DFT results

We ran DD-RSH-CAM on a Ni interstitial (Ni_{i}) in zinc-blende ZnS [F-43m] and found that its distance from the Ni atom to its nearest neighbour, S (charge +2) is 2.33 Å and its distance from the Ni atom to its nearest neighbour, S (charge +1) is 2.35 Å.